| formula | space group | functional | transverse sound velocity v_t of the polycrystalline aggregate [km s⁻¹] | Debye temperature from elastic constants [K] |
|---|---|---|---|---|
| monoclinic ordered AlSe0.5S0.5 | P2/m, monoclinic | r2SCAN meta-GGA | 2.577 | 293.1 |